NaAg(NO3)F [P212121] / r2SCAN / bulk modulus 25 GPa
orthorhombic MoTcP₂ [No. 25] / r2SCAN / bulk modulus 234 GPa
hexagonal Mn₆PtSi [No. 187] / r2SCAN / bulk modulus 98 GPa
tetragonal HfNb₂S [No. 129] / r2SCAN / bulk modulus 87 GPa
rhombohedral Ca₃N₂ [No. 155] / r2SCAN / bulk modulus 73 GPa
cyclododecasulfur (S) / r²SCAN+D4 / bulk modulus 10 GPa [expt.: S (orthorhombic, Fddd): bulk modulus = 7.7 GPa]
rhombohedral B₁₂OS [No. 160] / r²SCAN+rVV10 / bulk modulus 216 GPa
monoclinic Fe₃TiO₅F₃ [No. 6] / r²SCAN+U / bulk modulus 164 GPa
orthorhombic La₄BiO₄I [No. 65] / r2SCAN / bulk modulus 65 GPa
cubic La₄H₇ [No. 215] / r2SCAN / bulk modulus 58 GPa
trigonal CuMn₂InO₄ [No. 164] / r²SCAN+U / bulk modulus 126 GPa
cubic FeGa₄ [No. 220] / r2SCAN / bulk modulus 76 GPa
tetragonal MgNi₃Pd₄ [No. 123] / r2SCAN / bulk modulus 166 GPa
hexagonal Ba₂Sr₃Si₇ [No. 189] / r2SCAN / bulk modulus 50 GPa
BaGe2 [P4332] / r2SCAN / bulk modulus 47 GPa
tetragonal Ag₂₃Cd₁₅Zn₆S₉ [No. 115] / r²SCAN+rVV10 / bulk modulus 85 GPa
monoclinic BNO₄ [No. 14] / r²SCAN+rVV10 / bulk modulus 16 GPa
orthorhombic ThSeS [No. 62] / r2SCAN / bulk modulus 99 GPa
tetragonal CuPdO₂ [No. 141] / r²SCAN+U / bulk modulus 172 GPa
orthorhombic KSrTiRuO₆ [No. 47] / r2SCAN / bulk modulus 185 GPa
botallackite (Cu₂(OH)₃Cl) / r²SCAN+rVV10 / bulk modulus 50 GPa
monoclinic Y₂ScAlO₆ [No. 14] / r2SCAN / bulk modulus 196 GPa
trigonal TlBa₂IrTa₂O₉ [No. 164] / r2SCAN / bulk modulus 191 GPa
trigonal Ta₁₇CrC₉ [No. 156] / r2SCAN / bulk modulus 261 GPa